Relaxed structures from a DFT study of CH2C(C)C(C)CH2 adsorbed on Al/Ru-terminated RuAl(110)

They can include metastable forms and reference structures, such as a clean host or a free molecule. Learned potentials proposed many of the starting structures, and made any amorphous part.

A slab (Al32C6H4Ru32), relaxed in rev-vdW-DF2 with the first 32 atoms held:
74
Lattice="10.3674 0 0 -3.4558 9.7744 0 0 0 25" pbc="T T F"
Ru 0.864 1.222 6
Al 3.456 1.222 6
Ru 6.048 1.222 6
Al 8.639 1.222 6
Al 0 3.665 6
Ru 2.592 3.665 6
Al 5.184 3.665 6
Ru 7.776 3.665 6
Ru -0.864 6.109 6
Al 1.728 6.109 6
Ru 4.32 6.109 6
Al 6.912 6.109 6
Al -1.728 8.553 6
Ru 0.864 8.553 6
Al 3.456 8.553 6
Ru 6.048 8.553 6
Al 0 0 8.116
Ru 2.592 0 8.116
Al 5.184 0 8.116
Ru 7.776 0 8.116
Ru -0.864 2.444 8.116
Al 1.728 2.444 8.116
Ru 4.32 2.444 8.116
Al 6.912 2.444 8.116
Al -1.728 4.887 8.116
Ru 0.864 4.887 8.116
Al 3.456 4.887 8.116
Ru 6.048 4.887 8.116
Ru -2.592 7.331 8.116
Al 0 7.331 8.116
Ru 2.592 7.331 8.116
Al 5.184 7.331 8.116
Ru 0.866 1.218 10.231
Ru 6.04 1.21 10.207
Al 8.633 1.202 10.232
Al 3.446 1.262 10.184
Al -0.011 3.648 10.242
Ru 7.757 3.639 10.169
Ru 2.553 3.696 10.244
Al 5.168 3.652 10.231
Ru -0.868 6.102 10.211
Al 1.745 6.114 10.216
Ru 4.316 6.109 10.231
Al 6.9 6.092 10.242
Ru 6.09 8.526 10.244
Al -1.729 8.57 10.216
Ru 0.899 8.601 10.179
Al 3.498 8.556 10.183
Al 0.049 7.398 12.059
Al 8.593 4.818 12.205
Al 10.299 0.015 12.32
Ru 4.263 2.379 12.31
Al 6.878 2.394 12.348
Ru 9.459 2.432 12.329
Al 3.494 4.828 12.319
Ru 6.053 4.84 12.329
Ru 4.278 9.698 12.31
Al 1.683 2.453 12.359
Ru 2.579 7.31 12.425
Al 5.21 7.29 12.359
Ru -0.879 9.751 12.426
Al 1.724 9.77 12.379
Ru 0.807 4.907 12.565
Ru -2.552 7.281 12.565
C 1.322 6.595 13.654
C -1.134 8.328 13.656
C 0.125 6.181 14.332
C -1.121 7.059 14.332
C 0.161 4.802 14.725
C 7.936 6.627 14.722
H -0.757 4.314 15.063
H 7.787 5.598 15.057
H 1.075 4.429 15.189
H 7.276 7.359 15.19

A slab (Al32C6H4Ru32), relaxed in rev-vdW-DF2 with the first 32 atoms held:
74
Lattice="10.3674 0 0 -3.4558 9.7744 0 0 0 25" pbc="T T F"
Ru 0.864 1.222 6
Al 3.456 1.222 6
Ru 6.048 1.222 6
Al 8.639 1.222 6
Al 0 3.665 6
Ru 2.592 3.665 6
Al 5.184 3.665 6
Ru 7.776 3.665 6
Ru -0.864 6.109 6
Al 1.728 6.109 6
Ru 4.32 6.109 6
Al 6.912 6.109 6
Al -1.728 8.553 6
Ru 0.864 8.553 6
Al 3.456 8.553 6
Ru 6.048 8.553 6
Al 0 0 8.116
Ru 2.592 0 8.116
Al 5.184 0 8.116
Ru 7.776 0 8.116
Ru -0.864 2.444 8.116
Al 1.728 2.444 8.116
Ru 4.32 2.444 8.116
Al 6.912 2.444 8.116
Al -1.728 4.887 8.116
Ru 0.864 4.887 8.116
Al 3.456 4.887 8.116
Ru 6.048 4.887 8.116
Ru -2.592 7.331 8.116
Al 0 7.331 8.116
Ru 2.592 7.331 8.116
Al 5.184 7.331 8.116
Al 6.857 6.029 10.144
Al -1.671 8.631 10.143
Ru 0.857 1.229 10.237
Al 3.466 1.235 10.204
Ru 6.046 1.223 10.206
Al 8.631 1.213 10.215
Al 0.013 3.673 10.214
Ru 2.596 3.663 10.208
Al 5.175 3.652 10.204
Ru 7.782 3.659 10.23
Ru -0.893 6.13 10.244
Al 1.725 6.095 10.214
Ru 4.311 6.113 10.237
Ru 0.872 8.549 10.23
Al 3.461 8.564 10.215
Ru 6.079 8.53 10.254
Ru -2.591 7.331 12.178
Ru 7.739 0.025 12.315
Ru 4.32 2.444 12.319
Ru 9.497 2.454 12.306
Al -1.67 4.844 12.349
Ru 0.878 4.878 12.318
Al 0.06 7.291 12.35
Ru 2.58 7.334 12.307
Al 5.151 0.01 12.364
Al 10.286 0.063 12.365
Al 1.743 2.435 12.364
Al 6.891 2.471 12.364
Al 3.47 4.876 12.365
Al 5.097 7.386 12.366
Ru 6.1 4.984 12.461
Ru -0.938 9.693 12.46
C 6.847 6.383 13.628
C -2.013 8.527 13.627
C 7.093 6.893 14.981
C -2.414 8.128 14.98
H 5.98 5.392 15.977
H -1.399 9.7 15.972
C 6.599 6.284 16.082
C -2.025 8.812 16.079
H 6.797 6.65 17.09
H -2.312 8.51 17.087

A slab (Al32C6H4Ru32), relaxed in rev-vdW-DF2 with the first 32 atoms held:
74
Lattice="10.3674 0 0 -3.4558 9.7744 0 0 0 25" pbc="T T F"
Ru 0.864 1.222 6
Al 3.456 1.222 6
Ru 6.048 1.222 6
Al 8.639 1.222 6
Al 0 3.665 6
Ru 2.592 3.665 6
Al 5.184 3.665 6
Ru 7.776 3.665 6
Ru -0.864 6.109 6
Al 1.728 6.109 6
Ru 4.32 6.109 6
Al 6.912 6.109 6
Al -1.728 8.553 6
Ru 0.864 8.553 6
Al 3.456 8.553 6
Ru 6.048 8.553 6
Al 0 0 8.116
Ru 2.592 0 8.116
Al 5.184 0 8.116
Ru 7.776 0 8.116
Ru -0.864 2.444 8.116
Al 1.728 2.444 8.116
Ru 4.32 2.444 8.116
Al 6.912 2.444 8.116
Al -1.728 4.887 8.116
Ru 0.864 4.887 8.116
Al 3.456 4.887 8.116
Ru 6.048 4.887 8.116
Ru -2.592 7.331 8.116
Al 0 7.331 8.116
Ru 2.592 7.331 8.116
Al 5.184 7.331 8.116
Al 3.449 1.235 10.215
Ru 6.047 1.222 10.206
Al 8.646 1.209 10.216
Ru 7.753 3.632 10.175
Al -0.007 3.65 10.239
Ru 2.554 3.679 10.243
Al 5.15 3.652 10.227
Ru -0.864 6.109 10.203
Al 1.756 6.109 10.204
Ru 4.319 6.109 10.194
Al 6.883 6.11 10.204
Ru 6.086 8.539 10.243
Al -1.721 8.568 10.239
Ru 0.887 8.586 10.175
Al 3.489 8.567 10.227
Ru 0.864 1.222 10.261
Al 8.44 4.916 12.107
Al 0.198 7.301 12.106
Ru 7.789 0.075 12.319
Al 10.323 0.087 12.338
Al 1.773 2.356 12.338
Ru 4.307 2.368 12.319
Al 6.88 2.466 12.35
Al 3.456 4.824 12.348
Ru 5.95 4.901 12.301
Ru 2.689 7.317 12.301
Al 5.183 7.394 12.347
Al 1.76 9.751 12.35
Ru -0.866 2.647 12.494
Ru 0.916 4.942 12.512
Ru 7.723 7.276 12.512
Ru -0.862 9.571 12.495
C -0.632 4.205 13.651
C -1.096 8.013 13.651
C -0.375 5.506 14.233
C -1.353 6.713 14.234
C 0.995 5.679 14.62
C 7.644 6.537 14.619
H 7.304 5.534 14.897
H 1.335 6.683 14.899
H 1.5 4.856 15.128
H 7.137 7.359 15.127

A slab (Al32C6H4Ru32), relaxed in rev-vdW-DF2 with the first 32 atoms held:
74
Lattice="10.3674 0 0 -3.4558 9.7744 0 0 0 25" pbc="T T F"
Ru 0.864 1.222 6
Al 3.456 1.222 6
Ru 6.048 1.222 6
Al 8.639 1.222 6
Al 0 3.665 6
Ru 2.592 3.665 6
Al 5.184 3.665 6
Ru 7.776 3.665 6
Ru -0.864 6.109 6
Al 1.728 6.109 6
Ru 4.32 6.109 6
Al 6.912 6.109 6
Al -1.728 8.553 6
Ru 0.864 8.553 6
Al 3.456 8.553 6
Ru 6.048 8.553 6
Al 0 0 8.116
Ru 2.592 0 8.116
Al 5.184 0 8.116
Ru 7.776 0 8.116
Ru -0.864 2.444 8.116
Al 1.728 2.444 8.116
Ru 4.32 2.444 8.116
Al 6.912 2.444 8.116
Al -1.728 4.887 8.116
Ru 0.864 4.887 8.116
Al 3.456 4.887 8.116
Ru 6.048 4.887 8.116
Ru -2.592 7.331 8.116
Al 0 7.331 8.116
Ru 2.592 7.331 8.116
Al 5.184 7.331 8.116
Ru 0.861 1.204 10.185
Al 8.627 1.209 10.229
Al -0.019 3.634 10.185
Ru 2.586 3.646 10.21
Al 5.199 3.663 10.212
Ru 7.764 3.67 10.228
Ru -0.831 6.101 10.227
Al 1.734 6.12 10.233
Ru 4.352 6.147 10.187
Al 6.951 6.127 10.157
Al -1.735 8.547 10.232
Ru 0.865 8.542 10.236
Ru 6.042 8.549 10.202
Al 3.447 8.581 10.208
Al 3.455 1.209 10.25
Ru 6.013 1.249 10.252
Al 3.538 4.899 12.071
Ru -0.829 2.445 12.306
Al 1.713 2.393 12.275
Al 6.97 2.392 12.335
Ru 7.734 7.26 12.299
Al -0.066 7.352 12.327
Ru 4.275 9.723 12.324
Al 6.884 9.747 12.344
Ru -0.892 9.764 12.335
Al -1.694 4.861 12.367
Ru 0.894 4.861 12.396
Ru 6.095 4.918 12.388
Al 5.173 7.351 12.358
Al 1.702 9.763 12.374
Ru 2.579 7.234 12.489
Ru 4.3 2.484 12.594
C 2.247 5.623 13.589
C 4.949 4.124 13.65
C 3.827 3.775 14.458
C 2.69 4.753 14.702
C 3.805 2.395 14.827
H 4.725 1.935 15.191
H 2.876 1.971 15.218
C 2.113 4.792 15.925
H 1.319 5.507 16.142
H 2.436 4.118 16.72
